Simulation summary

DFT-PBEsol predicts that YFeNiPt3 (P-6m2) has a computed band gap of 0.00 eV.
DFT-PBEsol predicts that Al2Cu(010) (Cmcm) (5.8 Å film) has a computed band gap of 0.00 eV. As measured, bulk Al2Cu (Al2Cu type, I4/mcm) has a band gap of 0 eV (a metal, no gap).
GLLB-SC predicts that a sheet of Hf2TiS6 (C2/m) (2 layers) has a computed band gap of 1.37 eV.
DFT-r2SCAN predicts that a (110) slab of FeB (iron monoboride) (I41/amd) (5.1 Å film) has a computed band gap of 0.00 eV. Measurements on bulk FeB (Pnma) find a band gap of 0 eV (a metal, no gap).
PBE0@PBE gives a (110) slab of SiSe2 (silicon diselenide) (I-42d) (8.0 Å film) a computed band gap of 3.55 eV. In experiments on bulk SiSe2 (phase not stated), the band gap is 2.4 eV.
revPBE predicts that L12 Fe3Pd(111) (8.6 Å film) has a computed band gap of 0.00 eV.
rev-vdW-DF2 gives Sb2Se3 (antimony triselenide) (Pnma) a computed band gap of 0.77 eV. Experimentally, it has a band gap of 1.2 eV (orthorhombic).
WC gives a two-dimensional crystal of ordered MoS1.5Te0.5 a computed band gap of 1.40 eV.
DFT-PBE predicts that the (110) surface of AuCdSb (F-43m) (11.8 Å film) has a computed band gap of 0.00 eV.
r2SCAN+rVV10 gives the (111) surface of YSn3 (Pm-3m) (13.3 Å film) a computed band gap of 0.00 eV.
DFT-r2SCAN predicts that a (111) slab of cubic diamond (carbon) (16.5 Å film, hydrogen-capped) has a computed band gap of 3.02 eV. In experiments on bulk C (diamond, Fd-3m), the band gap is 5.6 eV (0 K).
DFT-HSE06 predicts that Hg3S2Te (P3m1) has a computed band gap of 0.00 eV.
DFT-PBE predicts that V3B4(100) (Immm) (7.4 Å film) has a computed band gap of 0.00 eV.
DFT-PBEsol gives BeGeAs2 (P3m1) a computed band gap of 0.00 eV.
DFT (LDA) gives CoNi2Si4Ge2 (Imm2) a computed band gap of 0.00 eV.
DFT (LDA) predicts that the (010) surface of WMo2 (Cmmm) (13.2 Å film) has a computed band gap of 0.00 eV.